First-principles data

According to r²SCAN on HSE06 geometries, a nearest-neighbor Al_Zn–N_O pair in indium gallium zinc oxide (No. 10) (Ga and Zn ordered in rows, charge +1, spin 1/2, on the O site with 2 Ga and 2 Zn at a mean 2.03 Å, about Cs symmetry, nucleus: N with 1 Al at 1.91 Å and 2 Ga at 1.96 to 1.97 Å, part of the defect and with the most spin) has an e²Qq/h (¹⁴N) of 4.25 MHz and a Voronoi atomic spin population ρ of 0.818 electrons.
At the a collision-limit estimate on ωB97M-V//PBE0-D3(BJ) level, the gas-phase reaction SiH3(OiPr) → SiH2(OiPr) + H (remark: not checked against measurements) shows a maximum possible log10 k∞ at 200 °C, k∞ in s⁻¹ of -26.1, a maximum possible log10 k∞ at 300 °C, k∞ in s⁻¹ of -18.6 and a maximum possible log10 k∞ at 400 °C, k∞ in s⁻¹ of -13.3.
According to r2SCAN meta-GGA, w-Al0.67Sc0.33N with Zn at 18.8% of the metal sites and charge-balancing vacancies at 6.25% of the N sites (stress-free, one quasi-random Al23Sc16Zn9N45 cell, lowest unconstrained path found for polarization reversal in 48 formula units) (remark: not checked against measurements) has an energy barrier for polarization reversal of 35.1 meV per formula unit.
At the scalar-relativistic MP2 level, a single gas-phase pair of neutral Nb and Pt atoms (lowest electronic state found, head-on collision, by centre-of-mass energy) (remark: not checked against measurements) shows a distance of closest approach at 300 eV of 0.956 Å and a distance of closest approach at 1000 eV of 0.724 Å.